Calculated properties

- Rb2TaBr6 in Fm-3m, on the lattice of K2TaBr6: PBEsol N(E) within ~0.2 eV of E$_{F}$ 0.875 states/eV per atom
- TaMoNiAl intermetallic in F$\bar{4}$3m, +1.5% uniaxial strain parallel to [001]: vdW-DF-C09 N(E) within ~0.2 eV of E$_{F}$ 0.495 states/eV per atom, Fermi-surface average of v$_{F}$ 2.330 10⁵ m/s, energy relative to the unstrained structure 2.075 meV atom⁻¹, stress along the uniaxial loading direction (positive for tension) 2.700 GPa